* Pd2Al3 [P-3m1], free-standing 0.82 nm diameter [0001] nanowire, 17 atoms per repeat, as Al10Pd7: r²SCAN g(EF), electronic density of states per atom at the Fermi level 0.362 states/(eV atom)
* CuAl2 [I4/mcm], randomly placed Sb atoms on Al sites, 11.9 per 100 lattice sites, or 18% of the Al sites: LDA on PBEsol geometries (remark: not fully relaxed) g(EF), electronic density of states per atom at the Fermi level 0.28 states/(eV atom)
* TaAs [I41md], isolated 0.59 nm thick (001) slab, 4 atomic layers, unlike faces with the top one Ta-terminated, with 8.4 O atoms/nm² adsorbed in an ordered layer on the top face: PBEsol on rescaled r²SCAN geometries density of states at the Fermi energy per conductor atom 0.345 states/(eV atom)
* WSi2 [I4/mmm], isolated 3.12 nm thick (001) slab, 24 atomic layers, both faces Si-terminated and cut 1.29 Å above the next W layer: RPBE on rescaled r²SCAN geometries g(EF), electronic density of states per atom at the Fermi level 0.160 states/(eV atom)
* CoSi [P213], N atoms dispersed at random in the lattice interstices, 12.0 per 100 lattice sites, begun with parallel moments: GGA-PBEsol (remark: not fully relaxed) g(EF), electronic density of states per atom at the Fermi level 0.40 states/(eV atom)
* Ir [Fm-3m], randomly placed F atoms on Ir sites, 12.0 per 100 lattice sites: r²SCAN on PBEsol geometries (remark: the lattice partly rebuilt itself on relaxing) g(EF), electronic density of states per atom at the Fermi level 0.85 states/(eV atom)
* AlCo [Pm-3m], freestanding [110]-oriented nanowire, 1.74 nm in diameter,, 84 atoms per repeat, as Al42Co42: r²SCAN on rescaled PBEsol geometries g(EF), electronic density of states per atom at the Fermi level 0.318 states/(eV atom)
* Ni [Fm-3m], free-standing 0.47 nm diameter [111] nanowire, 10 atoms per repeat: r²SCAN on rescaled PBEsol geometries (remark: a lower magnetic state may have been missed) g(EF), electronic density of states per atom at the Fermi level 0.439 states/(eV atom)
* Al3Cu2 [P-3m1], isolated 2.91 nm thick (10-10) slab, 25 atomic layers, both faces Al-terminated: RPBE on rescaled r²SCAN geometries g(EF), electronic density of states per atom at the Fermi level 0.321 states/(eV atom)
* NbSi2 [P6222], isolated 1.2 nm thick (10-10) slab, 17 atomic layers, both faces Si-terminated and cut 0.66 Å above the next Si layer: r²SCAN g(EF), electronic density of states per atom at the Fermi level 0.541 states/(eV atom)
* amorphous phase of Ru30W45N25, melt-quenched: LDA on PBEsol geometries (remark: a learned potential made the glass) electronic DOS N(εF) per atom 0.60 states/(eV atom)
* amorphous phase of W72N18O10, melt-quenched: GGA-PBEsol (remark: a learned potential made the glass) electronic DOS N(εF) per atom 0.54 states/(eV atom)
* RuAl [Pm-3m], randomly placed Hf atoms on Al sites, 2.8 per 100 lattice sites, or 6% of the Al sites: LDA on PBEsol geometries g(EF), electronic density of states per atom at the Fermi level 0.80 states/(eV atom)
* W [Im-3m], randomly placed Ta atoms on W sites, 12.0 per 100 lattice sites: GGA-PBEsol g(EF), electronic density of states per atom at the Fermi level 0.37 states/(eV atom)
* Ta [Im-3m], randomly placed Zn atoms on Ta sites, 6.0 per 100 lattice sites: GGA-PBEsol g(EF), electronic density of states per atom at the Fermi level 1.1 states/(eV atom)
* IrAl3 [P63/mmc], freestanding [0001]-oriented nanowire, 0.82 nm in diameter,, 27 atoms per repeat, as Al20Ir7: RPBE on rescaled r²SCAN geometries (remark: partly reconstructed from the ideal cut) g(EF), electronic density of states per atom at the Fermi level 0.313 states/(eV atom)
* Al2Au [Fm-3m], chemical (antisite) disorder, long-range order parameter 0.00, where 1 is ordered and 0 random: r²SCAN on PBEsol geometries (remark: the lattice partly rebuilt itself on relaxing; a cell changed shape, which a film might not allow; not fully relaxed) g(EF), electronic density of states per atom at the Fermi level 0.29 states/(eV atom), energy per atom relative to the perfect crystal 0.312 eV/atom
* amorphous W60Si15N25, melt-quenched: GGA-PBEsol (remark: a learned potential made the glass) electronic DOS N(εF) per atom 0.47 states/(eV atom)
* Al [Fm-3m], random distribution of Zr on the Al sublattice, 5.8 per 100 lattice sites: GGA-PBEsol g(EF), electronic density of states per atom at the Fermi level 0.43 states/(eV atom)
* ZrN [Fm-3m], random distribution of S on the N sublattice, 2.9 per 100 lattice sites, or 6% of the N sites: LDA on PBEsol geometries g(EF), electronic density of states per atom at the Fermi level 0.33 states/(eV atom)
* Pt2Si [I4/mmm], isolated 0.7 nm thick (001) slab, 5 atomic layers, both faces Si-terminated: RPBE on rescaled r²SCAN geometries g(EF), electronic density of states per atom at the Fermi level 0.416 states/(eV atom)
* AlNi [Pm-3m], random distribution of Ge on the Al sublattice, 11.8 per 100 lattice sites, or 24% of the Al sites: r²SCAN on PBEsol geometries g(EF), electronic density of states per atom at the Fermi level 0.34 states/(eV atom)
* CoSi2 [Fm-3m], random distribution of Ir on the Co sublattice, 2.9 per 100 lattice sites, or 9% of the Co sites: LDA on PBEsol geometries g(EF), electronic density of states per atom at the Fermi level 0.32 states/(eV atom)
* Cu [Fm-3m], randomly placed As atoms on Cu sites, 12.0 per 100 lattice sites: GGA-PBEsol g(EF), electronic density of states per atom at the Fermi level 0.30 states/(eV atom)
* HfN [Fm-3m], random distribution of Ru on the Hf sublattice, 2.9 per 100 lattice sites, or 6% of the Hf sites: GGA-PBEsol (remark: many defects may have changed form on relaxing) g(EF), electronic density of states per atom at the Fermi level 0.30 states/(eV atom)
* Mo [Im-3m], random distribution of As on the Mo sublattice, 3.0 per 100 lattice sites: r²SCAN on PBEsol geometries g(EF), electronic density of states per atom at the Fermi level 0.53 states/(eV atom)
* AlCu3 [Pmmn], freestanding [001]-oriented nanowire, 0.98 nm in diameter,, with the a axis shorter than b, 28 atoms per repeat, as Al7Cu21: PBEsol on rescaled r²SCAN geometries g(EF), electronic density of states per atom at the Fermi level 0.291 states/(eV atom)
* VSi2 [P6222], freestanding [0001]-oriented nanowire, 0.95 nm in diameter,, 36 atoms per repeat, as V12Si24: RPBE on rescaled r²SCAN geometries g(EF), electronic density of states per atom at the Fermi level 0.430 states/(eV atom)
* AlOs [Pm-3m], freestanding [100]-oriented nanowire, 0.59 nm in diameter,, 6 atoms per repeat, as Al3Os3: PBEsol on rescaled r²SCAN geometries (remark: its moments gain little, and may vanish with more k-points) g(EF), electronic density of states per atom at the Fermi level 1.07 states/(eV atom)
* TiSi [Pnma], randomly placed Si vacancies, 3.1 per 100 lattice sites, or 6% of the Si sites, begun with parallel moments: r²SCAN on PBEsol geometries (remark: this functional tends to overestimate metals' moments; relaxed without spin) g(EF), electronic density of states per atom at the Fermi level 0.47 states/(eV atom)
* AlNb3 [Pm-3n], isolated 0.64 nm thick (110) slab, 7 atomic layers, both faces Nb-terminated and cut 0.92 Å above the next Al layer: PBEsol + non-self-consistent spin-orbit coupling on rescaled r²SCAN geometries g(EF), electronic density of states per atom at the Fermi level 0.888 states/(eV atom)
* LuSi [Cmcm], random distribution of Si on the Lu sublattice, 6.2 per 100 lattice sites, or 12% of the Lu sites: r²SCAN on PBEsol geometries (remark: many defects may have changed form on relaxing) g(EF), electronic density of states per atom at the Fermi level 0.42 states/(eV atom)